According to r2SCAN ΔSCF on HSE06 geometries, a Hf atom (bonded to 8 O at 2.03 to 2.80 Å; bonded to the added O; 2.1 Å into the amorphous HfO2 from the interface) at interstitial O (charge -2; 2.8 Å into the amorphous HfO2 from the interface) in a stack of HfO2 on SiO2 (both amorphous) (remark: atoms' shifts narrowly missed their lab check; one small model of the interface; includes a wider rearrangement of the stack; atoms move off their sites; the frozen core made Hf's shifts 21% too large in test molecules) has a Hf 4f BE shift (reference: mean peak position inside the amorphous HfO2, defect absent) of -0.52 eV.